Simulation summary

compound, space group, case, theory, remark, result
Al2CoCu4, I4mm, -, BEEF-vdW, -, DOS within ~0.2 eV of E_F 0.641 states/eV per atom; electron spin polarization in an energy window around E_F -48.16 %; largest on-site spin moment 1.680 μB
Al2Mn, P4/mmm, -, DFT-r2SCAN, doubtful, average volume per atom 16.3 Å³ per atom
TaNbMo2, Pmmm, -1% biaxial strain in the (010) plane, WC, -, DOS within ~0.2 eV of E_F 0.664 states/eV per atom; mean carrier speed at the Fermi energy 6.894 10⁵ m/s
LuNbO4, I4_1/amd, -, vdW-DF-C09, doubtful: it includes the strain energy of another functional's geometry, ΔE_f -3.22 eV per atom
La4Sn2O, I4/mmm, -, MACE-MPA-0 (machine-learned potential), -, lowest zone-center optical phonon frequency (negative if imaginary) 43.08 cm⁻¹
C2CoNi4RhZn2, I4/mmm, -, PET-OMat-S (machine-learned potential), -, average volume per atom 11.0 Å³ per atom
AgAu3Ni8, P-6m2, -, PET-OMat-S (machine-learned potential), -, average volume per atom 13.4 Å³ per atom
Co6FeW, I4/mmm, same cell size and shape as WFeIr6, DFT-PBEsol, -, mean NN distance 2.624 Å; mean Co-site bond distance (CN = 12) 2.702 Å